Calculated properties

crystal  symmetry  functional  remark  result
Ga on ZnS(001)  -  r²SCAN  -  interface energy 0.405 J/m²
tungsten mononitride (10-10) on an InPS4 (100) substrate  -  r2SCAN+rVV10  -  shortest distance across 3.09 Å; interface dipole 0.204 eV
ruthenium (0001)/antifluorite-structured sodium oxide (111) interface  -  r2SCAN+rVV10  this method failed a lab check: a work of adhesion's change between two substrates  work of separation 0.660 J/m²; work of adhesion (at most twice the metal's surface energy) 0.662 J/m²; contact angle 143 degrees
P63/mmc K3P(10-11) on I-42d CuInSe2(103)  -  r2SCAN+rVV10 with HSE06 band edges  -  valence offset (film less substrate) 0.128 eV; conduction offset (film less substrate) 0.259 eV
silicon (001) contacted by Ru2Si, with segregated Te  -  r2SCAN with HSE06 band edges  this method failed a lab check: a barrier's change on adding atoms  electron barrier 0.237 eV; hole barrier 0.882 eV
SrMg2Sb2 (0001)/lanthanum fluorosulfide (101) interface, lattice match 3  -  r2SCAN+rVV10 with HSE06 band edges  -  valence offset (film less substrate) 2.47 eV; conduction offset (film less substrate) 1.41 eV
copper diselenide (101) on a magnesium antimonide (10-11) substrate  -  r2SCAN+rVV10  -  shortest distance across 2.58 Å; interface dipole 1.08 eV
gallium arsenide (110)/tricalcium tungstate (010) interface  -  r2SCAN+rVV10 with HSE06 band edges  -  valence offset (film less substrate) 3.44 eV; conduction offset (film less substrate) 0.122 eV
P6/mmm NbB2(10-11) on P4mm PbTiO3(100)  -  r2SCAN+rVV10  -  shortest distance across 1.45 Å; interface dipole 0.482 eV
potassium sulfate (100)/antimony telluride (0001) interface  -  r2SCAN+rVV10 with HSE06 band edges  -  valence offset (film less substrate) -1.71 eV; conduction offset (film less substrate) 5.66 eV
calcium oxide (100)/osmium monosilicide (100) interface  -  r2SCAN+rVV10 with HSE06 band edges  -  valence offset (film less substrate) -3.50 eV; conduction offset (film less substrate) 1.02 eV
GeS3Sr  P21/c  HSE06  -  complexity factor of the electrons in HSE06 3.1; electron mass in HSE06, in the lightest direction 0.44 mₑ; electron mass in HSE06, in the heaviest direction 3.86 mₑ; least vertical distance from the electrons' band to the next, near its edge, in HSE06 0.06 eV; assured complexity factor of the electrons in HSE06 3.1; assured density-of-states mass of the electrons in HSE06 1.73 mₑ
Fm-3m Co(111) on P-62m CaAgAs(10-10)  -  r2SCAN+rVV10  this method failed a lab check: work of separation  work of separation 2.49 J/m²
molybdenum diselenide (0001)/Ca3GeO (110) interface  -  r2SCAN+rVV10 with HSE06 band edges  -  valence offset (film less substrate) -1.22 eV; conduction offset (film less substrate) -0.430 eV
strontium (10-11) on a CaZn2As2 (10-11) substrate  -  r2SCAN+rVV10 with HSE06 band edges  this method failed a lab check: a barrier's change between two metals on one substrate  electron barrier 0.811 eV; hole barrier 0.402 eV
Fm-3m Pd(111) on I4122 CdAs2(110)  -  r2SCAN+rVV10  this method failed a lab check: work of separation  work of separation 2.42 J/m²
praseodymium (0001) on a barium peroxide (001) substrate  -  r2SCAN+rVV10  this method failed a lab check: work of separation  work of separation 6.41 J/m²
Y5Ti3N8  R-3m  r²SCAN  -  bulk modulus 204 GPa
hexagonal cadmium sulfide (10-10) on a SrZn2P2 (0001) substrate  -  r2SCAN+rVV10  -  work of separation 0.946 J/m²; shortest distance across 2.33 Å; interface dipole 0.633 eV
P42/mnm IrO2(110) on P4/nmm PbClF(001)  -  r2SCAN+rVV10  -  shortest distance across 2.39 Å; interface dipole 0.400 eV
O6Se2Sn  P21/c  HSE06  -  calculated band gap 5.06 eV
germanium in aluminum at 650 K  -  r²SCAN  -  free energy of segregation to grain boundaries -0.370 eV; segregation energy at the deepest site -0.427 eV; volume added per dissolved atom 1.99 Å³
boron phosphide (110)/digallium pentatelluride (101) interface  -  r2SCAN+rVV10 with HSE06 band edges  -  valence offset (film less substrate) -0.0831 eV; conduction offset (film less substrate) 0.372 eV
copper aluminum diselenide (110)/lanthanum gallate (100) interface  -  r2SCAN+rVV10 with HSE06 band edges  -  valence offset (film less substrate) 3.08 eV; conduction offset (film less substrate) -0.110 eV
cubic perovskite BaMoO3(211) surface  -  r²SCAN  -  work function 3.30 eV
Pnma SrGd2O4(001) on Pbam Ca2SnO4(101)  -  r2SCAN+rVV10 with HSE06 band edges  4f levels left out  valence offset (film less substrate) 0.569 eV; conduction offset (film less substrate) 1.18 eV
P4/nmm SnO(001) on P-4m2 Ga2AsP(112) [zincblende (110)], fit 3  -  r2SCAN+rVV10  -  work of separation 0.493 J/m²; shortest distance across 2.73 Å; interface dipole -0.813 eV
SnZn2Zr  P4/mmm  r²SCAN  -  density 7.80 g/cm³; energy above competing phases -5 meV/atom; cohesive energy 3.32 eV/atom; states at Fermi level 0.26 per eV per atom
ε-GaSe (0001) on a scandium phosphate (100) substrate  -  r2SCAN+rVV10  -  work of separation 0.261 J/m²; shortest distance across 3.18 Å; interface dipole -0.0321 eV
P-4m2 InGaAs2(112) [zincblende (110)] on C2/m Al2O3(100), fit 2  -  r2SCAN+rVV10  -  work of separation 0.306 J/m²; shortest distance across 3.02 Å; interface dipole -0.391 eV
P-421m BaTe3(001) on P-43m Cu3NbS4(100)  -  r2SCAN+rVV10 with HSE06 band edges  -  valence offset (film less substrate) -0.557 eV; conduction offset (film less substrate) -1.75 eV
InSe on CdI2  -  r2SCAN+rVV10 with HSE06 band edges  -  electron barrier from the lower sheet into the upper -0.517 eV